Simulation summary

LAK on r2SCAN+rVV10 geometries predicts that 2H-WSe2 (P63/mmc) with Re on 12.5% of the W sites (2.0×10²¹ cm⁻³) (bulk layered crystal, periodic array of neutral dopants, at the undoped r2SCAN+rVV10 lattice, site symmetry mm2, no spin-orbit coupling) (remark: not checked against measurements; another form is close in energy, and other methods may prefer it; its carriers are neither clearly free nor bound) has a mean energy of the minority-spin Re d level in the conduction band (above the valence band edge) of 1.87 eV, a bottom of the minority-spin Re d level in the conduction band (above the valence band edge) of 0.95 eV, a top of the minority-spin Re d level in the conduction band (above the valence band edge) of 2.77 eV, a filling of the minority-spin Re d level in the conduction band of 2.0 % and a share on Re of the minority-spin Re d level in the conduction band of 35 %.

LAK with a full core hole on r2SCAN geometries gives an O atom (neighbours Ga at 1.88 Å (which has 4 O), Zn at 1.98 Å (4 O), Zn at 2.04 Å (4 O), In at 2.48 Å (6 O)) in amorphous InGaZnO_x (In/Ga/Zn molar ratio 1/2/1) (quenched structure 6, no defects, broadening of 1 eV, energy axis shifted so the ZnO peak matches experiment) (remark: not checked against measurements; a learned potential made the glass) a peak cross-section of the O K-edge absorption (1st of 2 peaks) of 1.42 Mb and a peak cross-section of the O K-edge absorption (2nd of 2 peaks) of 0.60 Mb.

r2SCAN with semicore states predicts that an O atom (bonded to 1 In and 3 Zn at 1.95 to 2.14 Å) in In-Zn-O in the amorphous phase (In:Zn at. ratio 1:3) (melt-quench model no. 7, without defects) (remark: such values missed their lab check; a learned potential made the glass) has a quadrupole coupling C_Q of ¹⁷O of 1.70 MHz.

B2GP-PLYP-D3(BJ)//ωB97X-D3(BJ) predicts that the gas-phase dissociative electron attachment e⁻ + CoCp(SMe2) → Co(SMe2) + Cp⁻ (remark: not checked against measurements; a ground state's spin is unsure) has a thermochemical threshold energy at 0 K of 2.39 eV.